Calculated properties

NaBaLaBr6 (space group P-31c) by r²SCAN+rVV10 -> formation energy -2.2 eV per atom
Sr3Co2O5Cl2 (space group Imm2) by r²SCAN+U -> conduction-band density-of-states effective mass 5.3 m₀, effective DOS Nc (T = 300 K) 3.1e+20 cm^-3, gap to the next-higher conduction band in the same spin channel 0.11 eV, effective hole mass 1.4 m₀, density of states effective mass of holes 6.1 m₀, effective density of states in the valence band at 300 K 3.7e+20 cm^-3
LaY14In (space group Amm2) by DFT (r2SCAN) -> orbital-resolved DOS at EF for La 5d (eV⁻¹ per La atom) 0.82, orbital-resolved DOS at EF for La 4f (eV⁻¹ per La atom) 0.11, orbital-resolved DOS at EF for Y 4d (eV⁻¹ per Y atom) 0.79, orbital-resolved DOS at EF for In 5s (eV⁻¹ per In atom) 0.021, orbital-resolved DOS at EF for In 5p (eV⁻¹ per In atom) 0.40
LaIr6Si4 (space group P-6m2) by DFT (r2SCAN) -> average volume per atom 15 A^3/atom
In2AlCrO6 (space group R3) by r²SCAN+U -> electric field gradient Vzz at Al 0.23 ×10²¹ V/m², asymmetry parameter η of the Al EFG tensor 0.00, size of the Al NMR quadrupolar coupling CQ 0.816 MHz, highest-frequency Al NQR line 0.245 MHz, electric field gradient Vzz at Cr 0.02 ×10²¹ V/m², asymmetry parameter η of the Cr EFG tensor 0.00
TiNb6Mn2 (space group C2/m) by DFT (r2SCAN) -> formation energy 0.0 eV per atom
C4H9NO3 (space group P212121) by r²SCAN+rVV10 shifted to the HSE06 gap -> direct absorption edge (α = 1 μm⁻¹) 7.07 eV, calculated blueshift of the absorption onset from the bandgap 0.07 eV, direct absorption edge (α = 10 μm⁻¹) 7.72 eV, α_direct at λ = 589 nm 0.00 per μm, maximum theoretical PV efficiency for a 0.5-micrometer-thick absorber (direct absorption only) 0.0 %
GaRh2O6 (space group P42/mnm) by hybrid DFT (HSE06) -> calculated E_gap 0.0 eV
MnNi2 (space group C2/m) by DFT (r2SCAN) -> Mn magnetic moment 3.58 Bohr magnetons
Sr2CrSnO6 (space group C2/m) by r²SCAN+U -> electron effective mass along b 1.3 m₀, me* at 6° from c 2.5 m₀, effective mass of electrons at an angle of 6° to the normal of the (100) plane 8.8 m₀
HfTi4N6 (space group Cmcm) by DFT (r2SCAN) -> free-carrier plasma energy without interband screening 3.17 eV, lowest unscreened intraband plasma energy over electric-field directions 1.59 eV, lowest plasmon energy 13.24 eV, αs (opaque sample) 59 %, T_vis of a 10 nm film 63 %, hyperbolic bandwidth 0.05 eV
Sr3Mn2IrO9 (space group P-3m1) by r²SCAN+U -> first-neighbor distance r(Mn–O) 1.92 Å, first-neighbor distance r(Ir–O) 1.93 Å, first-neighbor distance r(Sr–O) 2.73 Å
Zr6PtZn5 (space group Immm) by DFT (r2SCAN) -> N(EF) 0.65 per eV per atom
YbIn3 (space group Pm-3m) by DFT (r2SCAN) -> CIELAB lightness 92, a* coordinate in CIELAB color space 0.00, CIELAB b* 1, CIELAB chroma C* 1
Hf4MnN2 (space group Cmcm) by DFT (r2SCAN) -> average volume per atom 15 A^3/atom
Ba2CaUO6 (space group C2/m) by DFT (r2SCAN) -> average Bader volume of Ba 24.0 Å³, average Bader volume of Ca 11.4 Å³, average Bader volume of U 13.8 Å³, average Bader volume of O 15.1 Å³